Calculated properties

According to r2SCAN+U, Fe5Ga3O12 (Cm, No. 8) has a mean atomic volume of 10.9 Å³/atom.